Within GGA-PBEsol, MgZn2N2 (P-3m1) (+2% biaxial strain in the (0001) plane, other dimensions held) is found to have an E(ε) − E(0) of 8.121 meV/atom and an average in-plane stress (σ_xx + σ_yy)/2 (tensile > 0) of 6.771 GPa.
Within HSE06+D3(BJ), SbS₂ (C2/m) (+1% biaxial strain parallel to (001), zero out-of-plane strain) (remark: doubtful: the cell may not be fully relaxed; without LO-TO splitting) is found to have an ω_max(Γ) of 514 cm⁻¹.
Within GGA-PBEsol, Co3NiTe4O4 (I4mm) is found to have a net magnetic moment μ of 0.09 μ_B/atom.
ScRhAu₂ (P4/mmm) was studied in HSE06 hybrid DFT, where its mean atomic volume equals 16.5 Å³ per atom.
HfNi6Sn (P-6m2) was studied in r2SCAN+rVV10, where its average DOS within approximately ±0.2 eV of the Fermi level equals 0.440 states/eV per atom.
Within HSE06 hybrid DFT, Sr3Sc2O5S (P4/mmm) (+2.25% biaxial strain in the (001) plane) is found to have a calculated band gap E_g of 4.54 eV.
CsLiTeCl6 (P312) (at 6 GPa) was studied in r2SCAN meta-GGA, where its relative volume variation equals -23.68 %.
BaSrO₄ (Pmmm) (SL with (m, n) = (1, 1)) was studied in GGA-PBEsol, where its formation energy per atom equals -1.92 eV atom⁻¹.
Within RPA@r2SCAN, Ti₂SnC (R3m) is found to have a formation energy per atom of -0.74 eV atom⁻¹.
Y2BiO2 (I4/mmm) was studied in GGA-PBEsol, where its mean atomic volume equals 19.7 Å³ per atom.
CaCd₂ZnSe₄ (R3m) (at 1 GPa) was studied in MS0, where its mean atomic volume equals 28.4 Å³ per atom.
Cs₂RbIrO₆ (Fm-3m) was studied in GGA-PBEsol (remark: doubtful), where its hole effective mass (harmonic mean over directions) equals 5.662 m0.
Within DFT-LDA, Sr2TeH2 (I4/mmm) is found to have a direction-averaged optical dielectric constant of 5.992, a directionally averaged long-wavelength refractive index of 2.448 and a birefringence (n_e − n_o) of -0.005.
Within r2SCAN meta-GGA, LiO2Cl (Cmcm) (remark: doubtful) is found to have a hole effective mass (harmonic mean over directions) of 4.739 m0.
Within r2SCAN+D3(BJ)-ATM+SOC, Zr₄CN₂ (I-4m2) is found to have a formation energy per atom of -1.46 eV atom⁻¹.
Within DFT-LDA, Al2Se2Te (I41md) is found to have a direction-averaged optical dielectric constant of 6.025, a directionally averaged long-wavelength refractive index of 2.454 and a birefringence (n_e − n_o) of -0.086.